Simulation summary

r²SCAN gives Ca1 Ge6 Ru4 (001) in I-42m (t_film = 9.1 Å) a work function φ of 4.81 eV. PBEsol predicts that Mg1 N1 Ni1 (110) in P4/mmm (t_film = 8.8 Å) has a work function φ of 4.12 eV. r²SCAN+rVV10 predicts that Co1 Nb1 (010) in Pnma (t_film = 5.9 Å) has a work function φ of 4.59 eV. v2-sregTM gives C2 Hf3 O1 (100) in C2/m (t_film = 9.7 Å) a work function φ of 3.08 eV. r²SCAN predicts that Nb4 Ni1 Ru5 (100) in C2/m (t_film = 13.4 Å) has a work function φ of 3.66 eV. HSEsol gives Ni2 Pd2 Zn3 (10-11) in R-3m (t_film = 10.5 Å) a work function φ of 4.12 eV. HSE06 predicts that Ir1 Rh2 (001) in I41/amd (t_film = 22.8 Å) has a work function φ of 5.50 eV. LDA predicts that Ag1 Cu4 Zn5 (101) in P4/mmm (t_film = 11.2 Å) has a work function φ of 4.68 eV. HISS predicts that ordered Hf0.8Zr0.2Co (110) in P4/mmm (t_film = 8.8 Å) (remark: doubtful) has a work function φ of 4.04 eV. PBEsol predicts that the (100) surface of Ba2SnBi2 in P4/mbm (16.8 Å film) has a work function φ of 3.08 eV. TASK predicts that the (001) surface of ScPdP in Pnma (14.9 Å film) has a work function φ of 2.21 eV. GAM predicts that Au1 Mn1 O3 (100) in P21/m (t_film = 17.8 Å) (remark: not the ground state) has a work function φ of 5.62 eV. HSE06 gives ordered Hf0.8Ti0.2N (001) in I4/m (t_film = 6.7 Å) a work function φ of 2.05 eV. v2-sregTM gives ordered Hf2Ge0.5Si0.5 (100) in I422 (t_film = 9.8 Å) a work function φ of 3.15 eV. LDA gives Ag2 Cu3 In1 (010) in Cm (t_film = 9.1 Å) a work function φ of 4.54 eV. LDA predicts that the (11-20) surface of IrCo in P-6m2 (5.3 Å film) has a work function φ of 5.27 eV. r²SCAN+SOC predicts that S1 Sb2 W1 (110) in C2/m (t_film = 9.4 Å) has a work function φ of 4.49 eV. PBEsol predicts that Fe1 Rh2 Sn1 (100) in I4/mmm (t_film = 4.1 Å) has a work function φ of 4.70 eV. r²SCAN gives Pt1 Sn6 Sr2 (0001) in P-3m1 (t_film = 12.0 Å) a work function φ of 4.32 eV. r²SCAN gives a film with its surfaces parallel to the (100) planes of Mo4 Nb3 W4 (about 14 Å thick, orientation given in the ordered crystal's axes, with tantalum in place of the outermost tungsten) a work function φ of 3.83 eV. BEEF-vdW gives N5 Ti4 (100) in I4/m (t_film = 13.2 Å) a work function φ of 3.72 eV. HISS+SOC predicts that a film with its surfaces parallel to the (100) planes of Al2 Au2 Sr1 (about 9 Å thick, orientation given in the ordered crystal's axes, with gallium in place of the outermost aluminum) has a work function φ of 3.73 eV. r²SCAN predicts that Mn1 Mo1 P2 (11-20) in P63/mmc (t_film = 4.8 Å) (remark: doubtful) has a work function φ of 4.48 eV. HSE06 predicts that Cr1 Ir2 Pd1 (10-10) in R-3m (t_film = 7.7 Å) has a work function φ of 4.83 eV.